DFT results

According to HSE06 on r2SCAN geometries, an In atom (neighbours O at 2.09, 2.17, 2.19, 2.34, 2.36 and 2.40 Å; nearest metal Ga at 3.00 Å; 5.04 Å from the defect) at an O vacancy holding one H (charge 0; as H on metal; the missing O was bonded to 2 In and 1 Zn; nearest metals In at 2.1 Å, Zn at 2.2 Å, In at 2.4 Å, Ga at 3.1 Å and Ga at 3.8 Å) in amorphous InGaZnO4 of low density (4.75 g/cm³) (remark: a learned potential made the glass; it may ionize in a larger cell; this form is never the stable one in HSE06) has a l = 0 component of the spin population in the atom's PAW augmentation sphere of 0.012 electrons, a p component of the local spin magnetization in the PAW sphere of 0.006 electrons and a d-projected spin population within the atomic PAW sphere of 0.001 electrons.